Simulation summary

When a free-standing 2D crystal of ZrSeTe is calculated with LDA, the computed VBM–CBM gap is 0.35 eV.
We ran rev-vdW-DF2 on orthorhombic Ti₂NBr (Pmm2, orthorhombic) (+1.5% (001) biaxial strain) and found that its near-Fermi-level density of states (DOS, window half-width ≈ 0.2 eV) is 0.557 states/eV per atom and its average Fermi velocity is 2.158 10⁵ m/s.
When tetragonal FePt₂Ni₅ (P4/mmm, tetragonal) (+1.5% (001) biaxial strain) is calculated with r²SCAN, the net magnetic moment μ is 0.96 μ_B/atom.
When tetragonal RbNaPb₂Br₆ (P4/mmm, tetragonal) is calculated with SevenNet-l3i5 (machine-learned potential), the volume is 42.3 Å³/atom.
When monoclinic Sc₃InAl₂N₆ (Cm, monoclinic) is calculated with SevenNet-l3i5 (machine-learned potential), the min. optical phonon freq. at Γ (imag. as negative) is 99.56 cm-1.
When tetragonal MgZnO₂ (P4̄m2, tetragonal) (+1% (001) biaxial strain) is calculated with rigid-ion Morse (force field), the strain-induced change in total energy is 0.465 meV atom⁻¹ and the mean in-plane stress σ∥ (positive = tensile) is 0.610 GPa.
When a sheet of Sb2Te3 is calculated with r2SCAN+D3(BJ) (remark: doubtful: the k-points may have missed a band edge, or a crossing of bands), the computed minimum vertical band gap is 1.097 eV.
We ran rigid-ion Morse (force field) on MgZn4O5 (R3m) (+0.5% biaxial strain in the (0001) plane) and found that its volume is 11.8 Å³/atom.
When orthorhombic WMoN₂ (Pmm2, orthorhombic) (-1.2% axial strain in the [001] direction) is calculated with MACE-MPA-0 (machine-learned potential), the strain-induced change in total energy is 2.335 meV atom⁻¹ and the uniaxial normal stress (compression negative) is -6.390 GPa.
We ran PET-OMat-S+D3(BJ) (machine-learned potential) on rhombohedral CsPt₂Se₃ (R3̄m, rhombohedral) and found that its volume is 27.8 Å³/atom.
When trigonal Ga₃N₂P (P3m1, trigonal) is calculated with GGA-PBEsol, the ΔHf is -0.32 eV/atom.
When orthorhombic RuCo₂NiSi₈ (Pmmm, orthorhombic) (+2.4% [010]/[100] shear strain) is calculated with PET-OMat-S (machine-learned potential), the strain-induced change in total energy is 1.547 meV atom⁻¹ and the tangential stress is 1.563 GPa.
When trigonal PtSSe (P3̄m1, trigonal) is calculated with GGA-PBE (remark: doubtful), the near-Fermi-level density of states (DOS, window half-width ≈ 0.2 eV) is 0.159 states/eV per atom.
When a sheet of AlIn4GaTe6 is calculated with HSE06@PBE (remark: doubtful), the EA is 3.71 eV.
We ran GGA-PBE on tetragonal ReMoO₆ (P4/mmm, tetragonal) and found that its crystal density is 5.758 g/cm3, its average nearest-neighbor distance is 1.880 Å, its lattice parameter along the a axis is 5.365 Å, its lattice parameter c is 3.789 Å and its average distance from the Re site to its 6 nearest neighbors is 1.879 Å.
When tetragonal Pb₃HfTi₂O₉ (P4/mmm, tetragonal) is calculated with GGA-PBEsol, the lattice parameter along the a axis is 4.003 Å, the lattice parameter c is 11.89 Å, the crystal density is 9.064 g/cm3 and the average nearest-neighbor distance is 2.127 Å.